15R-ZnS (R3m), (11-20) surface, 3.8 Å film | PBE | valence band maximum below the vacuum level 6.17 eV [expt.: ZnS (phase not stated): ionisation energy 7.5 eV]
BaSrIn2O5 (Cc), neutral Ba-on-Sr antisite, 36-atom cell, from the pure elements | SevenNet-l3i5 (machine-learned potential) | formation energy E$_f$ 0.39 eV
monoclinic Ga$_2$Al$_2$SiO$_8$ (Cm), Zn$_{\mathrm{Al}}$ (6-fold site), on 1 of 4 sublattice sites | PBE (remark: doubtful) | total spin magnetic moment of the cell 0.999 Bohr magnetons
rhombohedral BP (R3m), Si$_{\mathrm{P}}$, on 1 of 25 sublattice sites | r2SCAN+rVV10 | cell length a 3.209 Å | lattice constant c 11.14 Å | average nearest-neighbor distance at the 3-coordinate dopant site 1.920 Å | relative change in volume per atom -0.647 %
trigonal ordered MoS$_{0.5}$Se$_{1.5}$ (P3m1), neutral Se$_{\mathrm{S}}$, supercell of 24 atoms | HSE06@PBE | calculated widest gap in the density of states around E$_F$ 1.141 eV | calculated highest occupied to lowest unoccupied eigenvalue gap 1.141 eV
orthorhombic PtPdSi$_2$ (Pmn2$_1$) | PET-OMAD-S (machine-learned potential) | E$_{form}$ -0.69 eV per atom
tetragonal LaB$_5$C(110) surface (P4mm), 11.8 Å thick | LDA (remark: doubtful: it includes the strain energy of another functional's geometry) | γ$_{surf}$ 2.41 J/m^2
Pb2SSe (P4/mmm), (110) surface, 12.2 Å film | HSE06@PBE | E$_{vac}$ − E$_{CBM}$ 3.19 eV
cotunnite-type CaH$_2$(010) surface (Pnma), 3.6 Å thick | HSE06@PBE | valence band maximum below the vacuum level 6.17 eV
HfZrN2 (P-6m2), (11-20) surface, 6.3 Å film | PBE | mean nearest-neighbour distance 2.137 Å | z$_{max}$ − z$_{min}$ of the slab's atomic positions 4.742 Å | minimum interatomic distance 2.067 Å
Ta2Ga3 (P4/m) | PBE | mean density of states in a window of roughly ±0.2 eV centred on E$_F$ 0.494 states/eV per atom
monoclinic ordered AgAsS$_{1.5}$Se$_{1.5}$ (Cm) | PBE | E$_{form}$ 0.00 eV per atom
rock salt NaCl(110) surface (Fm-3m), 9.9 Å thick | PET-OMat-S (machine-learned potential) | γ$_{surf}$ 0.32 J/m^2 [expt.: NaCl (Fm-3m): surface energy 0.3 J/m² (experimental)]
rhombohedral Sb$_2$STe$_2$ (R3m), 2D sheet, 1 layer thick | LDA (remark: doubtful) | E$_{vac}$ − E$_{CBM}$ 4.25 eV
orthorhombic PtNiSi$_2$(010) surface (Pmc2$_1$), 5.8 Å thick | PBEsol | mean nearest-neighbour distance 2.301 Å | z$_{max}$ − z$_{min}$ of the slab's atomic positions 4.517 Å | minimum interatomic distance 2.276 Å
TaNbN2 (P-6m2), (11-20) surface, 10.3 Å film | PET-OMat-S (machine-learned potential) | γ$_{surf}$ 2.21 J/m^2